Computed values

We ran DFT-PBEsol on ScTiMn₃Ge [P6₃mc, #186] and found that its energy of formation is -0.36 eV per atom.

When MnRuCu₃As [P4/nmm, #129] is calculated with DFT-r2SCAN, the energy of formation is -0.03 eV per atom.

We ran DFT-r2SCAN on HfMnSiH [P4/nmm, #129] and found that its energy of formation is -0.56 eV per atom.

When K₅GeO₃(NH)(NH₂) [P1̄, #2] is calculated with DFT-r2SCAN, the energy of formation is -1.08 eV per atom.

When InGaSb₂ [C2/m, #12] is calculated with r²SCAN+rVV10, the energy of formation is -0.03 eV per atom.

When Ir2OS3 [P21/c] is calculated with r²SCAN+rVV10, the energy of formation is -0.56 eV per atom.

When CdGaAlSnP₄ [I4̄, #82] is calculated with DFT-r2SCAN, the energy of formation is -0.39 eV per atom.

We ran DFT-r2SCAN on BiGaO₃ [Pmc2₁, #26] and found that its energy of formation is -1.67 eV per atom.

We ran DFT-r2SCAN on Ca₂RhSi [Pmc2₁, #26] and found that its energy of formation is -0.64 eV per atom.

When BiRuO₄ [P1, #1] is calculated with DFT-HSE06, the energy of formation is -1.00 eV per atom.

We ran DFT-r2SCAN on LaTi₄Pd₂ [P4₂/mnm, #136] and found that its energy of formation is -0.34 eV per atom.

When LaLuTe₃ [Pnma, #62] is calculated with r²SCAN+rVV10, the energy of formation is -1.69 eV per atom.

We ran DFT-r2SCAN on Sc₃NbN₄ [P3m1, #156] and found that its energy of formation is -1.98 eV per atom.

When ZrSnS₄ [P3m1, #156] is calculated with r²SCAN+rVV10, the energy of formation is -1.16 eV per atom.

We ran DFT-r2SCAN on Hf2Fe9Ge4Si2 [R-3m] and found that its energy of formation is -0.28 eV per atom.

When Au2InSn2Si3 [P-3m1] is calculated with DFT-r2SCAN, the energy of formation is -0.04 eV per atom.